formula  symmetry  functional  mean Bader charge (Sc) [e]  mean Bader charge (Sn) [e]  mean Bader charge (N) [e]
Sc3SnN  Cmmm, #65  DFT-r2SCAN  1.38  -2.07  -2.06